Simulation summary

Rb3MnH5 in I4/mcm, (100) surface, ending in Rb over 2 H, from the bulk band edges
functional: HSE
ionization energy: 3.97 eV

(10-10) D019 YAl3 surface in P6_3/mmc, hexagonal, Y termination above Al
functional: r²SCAN
tensile surface stress averaged over directions: 0.3 N/m

(100) elpasolite Cs2AgBiBr6 surface, AgBiBr4 termination above Cs2Br2 and, on the other side, Cs2Br2 termination above AgBiBr4
functional: r²SCAN+rVV10
mean surface energy: 0.26 J/m²
mean tensile surface stress averaged over directions: 0.3 N/m

BaV8O21 in P-1, K on Ba's site, in the growth that favours it most
functional: r²SCAN with HSE06 band edges
formation energy with Fermi level in mid gap: 1.53 eV